Y2BiSbO6 (space group R3) | HSE (remark: doubtful) | energy of mixing from YBiO3 and YSbO3 in the R3c structure: 8.066 meV/atom